Calculated properties

β-gallia, Be_Ga defect, charge 0, spin 1/2, on the Ga site with 4 O at a mean 1.84 Å, about Cs symmetry, nucleus: Ga with 6 O at 1.94 to 2.09 Å, 4.19 Å from the atom with the most spin, mean of 2 alike by HSE06 -> e²qQ/h for ⁶⁹Ga 9.44 MHz, EFG asymmetry (Vxx − Vyy)/Vzz 0.38, spin density integrated over the atom's Voronoi cell 0.000 electrons
O-modified W(110) (10.6 O nm⁻² added to the bare surface), recoil ejection of O from the surface, 0.85 nm² slab at 0 K, outermost O with 3 bonds to substrate W, launched at 7.486 eV along the outward normal, single run by r²SCAN molecular dynamics -> normal kinetic energy of the O atom at 5.9 fs 5.67 eV, normal kinetic energy of the O atom at 13.4 fs 2.73 eV, normal kinetic energy of the O atom at 24.58 fs 1.29 eV, normal kinetic energy of the O atom at 37.37 fs 0.73 eV, normal kinetic energy of the O atom at 58.37 fs 0.44 eV